## ZnPd6Si(100) surface (No. 139), film thickness 10.1 Å
HSE06 results
remark: doubtful
DOS within ~0.2 eV of EF: 0.384 states/eV per atom

## CuY3 (No. 123)
SOGGA results
computed electronic band gap: 0.0 eV

## Nb4SiBi2(100) surface (No. 140), film thickness 10.5 Å
r2SCAN results
DOS within ~0.2 eV of EF: 0.725 states/eV per atom

## orthorhombic AlGdO3(100) surface, film thickness 5.3 Å
PBEsol results
net magnetization: 1.4 Bohr magnetons per atom

## Hf5S6Te4 (No. 156), Se substituting for S (site 2 of 6), substituted fraction x = 1/18
LDA results
remark: doubtful: the average over energy may be far from the value at the Fermi level itself, and can even change the other way
DOS within ~0.4 eV of EF: 0.274 states/eV per atom

## CuRh4Hf5 (No. 123)
PBEsol results
E_form: -0.7 eV atom⁻¹

## RhCrHf2 (No. 123)
PBEsol results
remark: without LO-TO splitting
ω_max(Γ): 244 cm⁻¹

## hcp Ag(10-11) surface, film thickness 10.9 Å
HSE06 results
DOS within ~0.2 eV of EF: 0.230 states/eV per atom

## CaZrCu2 (P4/mmm)
r2SCAN results
DOS within ~0.4 eV of EF: 0.767 states/eV per atom

## NbTi2CN2(110) surface (No. 107), film thickness 4.3 Å
HSE06 results
computed electronic band gap: 0.0 eV

## GaIrRuV(110) surface (No. 216), film thickness 6.4 Å
BEEF-vdW results
work function: 4.9 eV

## SnRh2Y(100) surface (No. 139), film thickness 6.7 Å
r²SCAN+SOC results
remark: doubtful
DOS within ~0.2 eV of EF: 0.612 states/eV per atom

## Pd2Te3 (P-3m1), neutral Pd vacancy (7-fold site), 30-atom cell, Te-rich
r2SCAN results
energy of formation: 0.3 eV

## Fr3Cu3Sb2 (R-3m)
PBEsol results
elastic stiffness coefficient c33: 38.28 GPa
elastic stiffness coefficient c44: 7.86 GPa
highest Γ-point phonon frequency of the simulation cell: 248.6 cm⁻¹
isotropic Poisson ratio (VRH): 0.362
longitudinal sound speed in the polycrystalline material: 1.989 km s⁻¹
isotropic aggregate VS: 0.924 km s⁻¹

## AgTiF6 (No. 2)
r²SCAN+D3(BJ)-ATM results
highest spin magnetic moment among all atomic sites: 0.647 μ_B

## MgLa2MnO6 (R-3), (11-20) surface, 8.2 Å film
HSE06 results
remark: doubtful: the result may have an error that comes from the set-up or the analysis
highest spin magnetic moment among all atomic sites: 2.673 μ_B